First-principles data

Task: estimate the r²SCAN+rVV10 result for the 119Sn Mössbauer parameters of YCuSnSe3 (P2_1/m, no. 11).
Answer: Sn isomer shift relative to CaSnO3 or SnO2 3.96 mm/s, tin quadrupole splitting Δ -0.27 mm/s, main component Vzz of the EFG tensor at Sn 2.84 ×10²¹ V/m² and asymmetry parameter of the electric field gradient at Sn 0.95

Task: estimate the r2SCAN result for PdSn3 (Cmcm, no. 63).
Answer: absorptive part of the interband relative permittivity at 0.5 eV 118, absorptive part of the interband relative permittivity at 0.75 eV 81, absorptive part of the interband relative permittivity at 1 eV 61, absorptive part of the interband relative permittivity at 1.25 eV 46, absorptive part of the interband relative permittivity at 1.5 eV 34 and absorptive part of the interband relative permittivity at 2 eV 24